Calculated properties

DFT (r2SCAN) gives Ta₃NbO₆ (No. 2) (+1.2% strain applied along the [100] axis) a first-shell Nb bond distance (max.) of 2.296 Å and a mean transverse strain ε_trans of -0.284 %.